Computed values

GGA-PBE gives lutetium fluoride(10-10) surface (space group P-3m1, trigonal) (13.4-Å-thick slab) a mean distance to the nearest neighbour of 2.159 Å, a distance between the film's outermost nuclei of 12.14 Å and a shortest distance between two atoms of 2.118 Å.

GGA-PBE gives ordered Hf0.25Zr0.75O2(010) surface (space group Immm, orthorhombic) (10.4-Å-thick slab) a surface energy of 1.01 J/m².

GGA-PBEsol gives SrAg2 (space group Imma, orthorhombic) a formation energy of -0.27 eV per atom.

RPBE predicts that ordered Mg0.25Zn0.75O(010) surface (space group Cm, monoclinic) (4.9-Å-thick slab) has an electron affinity of 3.10 eV.